Computed values

We ran r2SCAN on LaV3O9 (C2221, orthorhombic) and found that its mean Bader basin volume (La) is 18.8 Å³, its mean Bader basin volume (V) is 7.7 Å³ and its mean Bader basin volume (O) is 17.9 Å³.
When CeIn2GaBr6 (P21/c, monoclinic) is calculated with r2SCAN+U, the mean Bader basin volume (Ce) is 21.0 Å³, the mean Bader basin volume (In) is 32.2 Å³, the mean Bader basin volume (Ga) is 24.7 Å³ and the mean Bader basin volume (Br) is 40.6 Å³.
We ran r2SCAN on Ti12NiAl3 (P4/mmm, tetragonal) and found that its mean Bader basin volume (Ti) is 14.3 Å³, its mean Bader basin volume (Ni) is 21.7 Å³ and its mean Bader basin volume (Al) is 22.3 Å³.
We ran r2SCAN+rVV10 on RhGe2Te2Se2 (C2/m) and found that its mean Bader basin volume (Rh) is 17.8 Å³, its mean Bader basin volume (Ge) is 17.6 Å³, its mean Bader basin volume (Te) is 29.4 Å³ and its mean Bader basin volume (Se) is 28.3 Å³.